{"formula": "surface-bound SiCl on the mixed Co/Si-terminated (110) plane of CoSi₂", "case": "A = 1.21 nm²", "xc": "rev-vdW-DF2", "remark": "lies above a mixture of thinner and denser layers in rev-vdW-DF2", "work function (3.3 per nm²) [eV]": 5.41, "mean Bader charge per adsorbate (3.3 per nm²) [e]": 0.03, "work function (4.9 per nm²) [eV]": 5.49, "mean Bader charge per adsorbate (4.9 per nm²) [e]": 0.07, "work function (8.2 per nm²) [eV]": 5.37, "mean Bader charge per adsorbate (8.2 per nm²) [e]": 0.09}
{"formula": "Mo(321) surface with a cyclopentadienyl adlayer", "case": "A = 1.11 nm²", "xc": "rev-vdW-DF2", "remark": "a forced packing, past saturation", "work function (4.5 per nm²) [eV]": 3.94, "mean Bader charge per adsorbate (4.5 per nm²) [e]": -0.91, "work function (5.4 per nm²) [eV]": 4.10, "mean Bader charge per adsorbate (5.4 per nm²) [e]": -0.89}
{"formula": "adlayer of RhCp on Rh(111)", "case": "A = 1.57 nm²", "xc": "rev-vdW-DF2", "work function (3.2 per nm²) [eV]": 3.75, "mean Bader charge per adsorbate (3.2 per nm²) [e]": 0.09, "work function (3.8 per nm²) [eV]": 3.50, "mean Bader charge per adsorbate (3.8 per nm²) [e]": 0.06, "work function (4.5 per nm²) [eV]": 3.50, "mean Bader charge per adsorbate (4.5 per nm²) [e]": 0.04}
{"formula": "Ru(10-15) surface with a cyclopentadienyl adlayer", "case": "A = 1.69 nm²", "xc": "rev-vdW-DF2", "remark": "a forced packing, past saturation", "work function (4.7 per nm²) [eV]": 4.30, "mean Bader charge per adsorbate (4.7 per nm²) [e]": -0.45}
{"formula": "TiN", "sg": "Fm-3m", "case": "free-standing 0.96 nm diameter [100] nanowire, 32 atoms per repeat, as Ti16N16", "xc": "RPBE on rescaled r2SCAN geometries", "remark": "this method missed its lab check on elements' work functions", "work function [eV]": 2.73}
{"formula": "an adlayer of SiCl on Ni(111)", "case": "0.85 nm² cell", "xc": "rev-vdW-DF2", "remark": "a forced packing, past saturation; lies above a mixture of thinner and denser layers in rev-vdW-DF2", "work function (11.8 per nm²) [eV]": 5.05, "mean Bader charge per adsorbate (11.8 per nm²) [e]": 0.37}
{"formula": "an adlayer of CH3 on Cu(111)", "case": "0.9 nm² cell", "xc": "rev-vdW-DF2", "remark": "a forced packing, past saturation", "work function (12.2 per nm²) [eV]": 4.78, "mean Bader charge per adsorbate (12.2 per nm²) [e]": -0.29}
{"formula": "pristine Pt(111)", "case": "inhibitor layer of pyridine (bound by pyridine → C5H4N* + ½ H2), 1.67 nm² slab cell, inhibitor loading 0.6 molecules/nm²", "xc": "r2SCAN+rVV10", "work function [eV]": 4.87}